Calculated properties

Q: What does B2GP-PLYP-D3(BJ)//ωB97X-D3(BJ) give for the gas-phase dissociative ionization e⁻ + C4F10 → CF3CFCF2CF3⁺ (rearranged) + F + 2 e⁻ (parent molecule: decafluorobutane) (remark: this method's mean absolute error is over its lab check's limit)?
A: The thermochemical threshold at 0 K is 14.29 eV.

Q: What does PBEsol on r2SCAN+rVV10 geometries give for a Pca2_1 HfO2 (001) slab in vacuum (6 cation layers) (26 Å² surface cell with NH occupying 1 of the O sites on each side, polar along [001], faces identified by polarization as cut) (remark: not checked against measurements; the film left that phase as it relaxed, and what it became depends on the search; rough, as the bare film leaves this phase)?
A: The reaction energy ΔE per replacement of O with NH on the pristine film, consuming NH3 and releasing H2O (negative if favourable) is 1.066 eV.

Task: estimate the r2SCAN+rVV10 result for Al-doped rutile TiO2 with 2 Al replacing Ti and 1 O vacancy per 8 formula units (lowest arrangement found, (101) film strained 50% of the way to the lattice of IrO2, space group P1) (remark: not checked against measurements).
Answer: relative contribution of O orbitals to the VB edge 0.98, normalised weight w_Ti at the conduction band edge 0.89 and normalised weight w_O at the conduction band edge 0.09

Task: estimate the TASK result for ZrGa2-type Al2Ti (with b the longer of the a and b axes) (remark: not checked against measurements).
Answer: total Fermi surface area, summed over both spins 16.3 Å⁻², average carrier speed at the Fermi level 5.45 ×10⁵ m/s and density of states at the Fermi level 0.325 states/(eV atom)

Task: estimate the PBEsol on HSE06 geometries result for Zn on Si's site next to interstitial Fe in diamond cubic Si in Fd-3m (charge 0, spin 2, about Cs symmetry, nucleus: Si with 4 Si at 2.36 to 2.41 Å and 1 Fe at 2.75 Å, 2.75 Å from the atom with the most spin).
Answer: ∫(ρ↑ − ρ↓) dV over the atom's Voronoi cell 0.034 electrons

Task: estimate the ωB97M-V//ωB97X-D3(BJ) result for gaseous HfF2(NMe2)⁻ (anion of: (dimethylamido)difluorohafnium).
Answer: multiplicity of the electronic ground state 1

Task: estimate the RPBE + transition-state theory with a kT/h prefactor result for an In dangling bond (backed by two As and two O) near the interface of Al2O3 on In-terminated InAs(001) (1.0 Å into the InAs from interface 1, the upper cation-terminated (001) face of InAs against Al2O3, total charge 0, reaction: In• + H2 → In-H + H) (remark: one path at one site in one model; the released atom ends up bonded, not free; may include a change elsewhere in the stack; a carrier stays in the bands, so the reacting atoms have another charge; not checked against measurements).
Answer: log₁₀ of the forward reaction rate (s⁻¹) including zero-point energy at 125 °C -12.7, log₁₀ of the forward reaction rate (s⁻¹) including zero-point energy at 400 °C -2.0, decadic logarithm of the ZPVE-corrected rate constant of the reverse reaction in s⁻¹ at 125 °C 7.5 and decadic logarithm of the ZPVE-corrected rate constant of the reverse reaction in s⁻¹ at 400 °C 9.9

Task: estimate the transition-state theory on ωB97M-V//r2SCAN+rVV10 result for the reaction O-H* + SiH3Me → O-SiH2Me* + H2 (SiH3Me = methylsilane) on amorphous Al2O3 with 7.2 OH/nm² (cell footprint 1.11 nm², gas pressure set to 10 Pa) (remark: r2SCAN+rVV10 missed its lab check on sticking probabilities; a higher saddle may lie on the way; one patch of a glass that a learned potential made; other bonds change too; the slab has a lower form).
Answer: log10(k_−1/s⁻¹) for the reverse step at 250 °C -1.9 and log10 of the reactive uptake coefficient at 250 °C -9.0